First-principles data

We ran HSEsol on Ag5 Mg6 Sn1 [C2/m] and found that its density of states within about 0.4 eV of the Fermi level is 0.242 states/eV per atom.
We ran r2SCAN on C substituting for B (3-fold site) in YNiB4 [I4/mmm] (1 in 16) and found that its density of states within about 0.4 eV of the Fermi level is 0.269 states/eV per atom.
When Co3 Pt1 Sc2 [P6₃/mmc] is calculated with r2SCAN, the density of states within about 0.4 eV of the Fermi level is 0.666 states/eV per atom, the spin polarisation near the Fermi level is -34.24 % and the largest spin moment on one atom is 1.507 μB.
We ran HSE12s on Ag1 Al9 Cu1 Ti1 [P4mm] and found that its density of states within about 0.4 eV of the Fermi level is 0.334 states/eV per atom.
When a neutral Sb vacancy in La4SbSe2S [Imma] (32-atom cell) is calculated with PBEsol, the density of states within about 0.4 eV of the Fermi level is 0.591 states/eV per atom.
We ran PBEsol on a Co_Cu center (next to 1 Cu and 11 Pd) in Cu3 Pd8 [C2/m] (site fraction 1/9) and found that its density of states within about 0.4 eV of the Fermi level is 1.253 states/eV per atom, its spin polarisation near the Fermi level is -13.36 %, its net spin moment of the cell is 5.347 μB and its largest spin moment on one atom is 2.165 μB.
We ran PBEsol on As1 Sc3 Se1 [P2₁/m] and found that its density of states within about 0.4 eV of the Fermi level is 0.757 states/eV per atom.
We ran HSE06+D3(BJ) on antimony phosphide (SbP) [P1̄] and found that its density of states within about 0.4 eV of the Fermi level is 0.160 states/eV per atom.
When Ag3 Bi4 Mg1 Sr2 [P4̄m2] is calculated with r2SCAN+SOC, the density of states within about 0.4 eV of the Fermi level is 0.172 states/eV per atom.
We ran HISS on a V_Zn⁰ center in Pt4 Sb1 Sr1 Zn1 [P1̄] (supercell size: 42 atoms) and found that its density of states within about 0.4 eV of the Fermi level is 0.220 states/eV per atom.
We ran PBEsol on Pb3 Sn1 Zr5 [P6₃/mcm] and found that its density of states within about 0.4 eV of the Fermi level is 0.613 states/eV per atom.
When a Ta_Nb center in Al1 Co4 Nb1 [F4̄3m] (site fraction 1/4) is calculated with r2SCAN, the density of states within about 0.4 eV of the Fermi level is 0.958 states/eV per atom, the spin polarisation near the Fermi level is -48.94 %, the net spin moment of the cell is 23.3 μB and the largest spin moment on one atom is 1.662 μB.
When a Cᵢ⁰ center in C1 Ga2 Ti6 [P4/mmm] (supercell size: 36 atoms) is calculated with r2SCAN+D3(BJ)-ATM, the density of states within about 0.4 eV of the Fermi level is 0.812 states/eV per atom.
We ran r2SCAN on a Pd_Sn center in NiAs-type AuSn (6.25% Pd doping) and found that its density of states within about 0.4 eV of the Fermi level is 0.354 states/eV per atom.
When an Al_Co center (site 2 of 5) in Co5 Ni1 Pd2 [R3m] (20% Al doping) is calculated with MS-B86bl, the density of states within about 0.4 eV of the Fermi level is 0.924 states/eV per atom, the spin polarisation near the Fermi level is -58.54 %, the net spin moment of the cell is 8.055 μB and the largest spin moment on one atom is 1.930 μB.
We ran optPBE-vdW on As2 Fe1 Rh1 [Pmn2₁] and found that its density of states within about 0.4 eV of the Fermi level is 0.529 states/eV per atom.
When Au substituting for Pt in B20 PtAl [P213] (1 in 32) is calculated with vdW-DF-cx, the density of states within about 0.4 eV of the Fermi level is 0.164 states/eV per atom.
When P2 Sb2 Ti3 Zr1 [P3m1] is calculated with r2SCAN, the density of states within about 0.4 eV of the Fermi level is 0.415 states/eV per atom.
When a neutral Ge-on-Ru antisite in Ru4Zn2GaGe [P4/mmm] (32-atom cell) is calculated with AM05, the density of states within about 0.4 eV of the Fermi level is 0.875 states/eV per atom.
When a Fe_Ni center in Ni1 Rh1 Sc1 Zn1 [F4̄3m] (site fraction 1/8) is calculated with r2SCAN+rVV10, the density of states within about 0.4 eV of the Fermi level is 0.381 states/eV per atom.
We ran PBEsol on a Nbᵢ⁰ center in C1 Nb10 Si6 [P3̄1m] (supercell size: 34 atoms) and found that its density of states within about 0.4 eV of the Fermi level is 0.483 states/eV per atom.
We ran r2SCAN on a B_P center (4-fold site) in Mn1 P3 Pt7 Sr2 [F222] (site fraction 1/6) and found that its density of states within about 0.4 eV of the Fermi level is 0.408 states/eV per atom, its spin polarisation near the Fermi level is 5.84 %, its net spin moment of the cell is 9.796 μB and its largest spin moment on one atom is 4.370 μB.
We ran HSE06 on an In_Sn⁰ center (site 2 of 3) in In1 Rh3 Sn4 Sr2 [P4̄m2] (supercell size: 30 atoms) and found that its density of states within about 0.4 eV of the Fermi level is 0.490 states/eV per atom.
We ran r2SCAN+SOC on a Ga_Al center in antiperovskite La₃AlN (site fraction 1/8) and found that its density of states within about 0.4 eV of the Fermi level is 0.516 states/eV per atom.